First-principles data

When InSbS in C2/m is calculated with HSE06 with spin-orbit coupling, the calculated band gap is 1.34 eV.
When MgY3C in Pm-3m is calculated with r2SCAN meta-GGA, the total magnetic moment per atom is 0.22 μ_B/atom.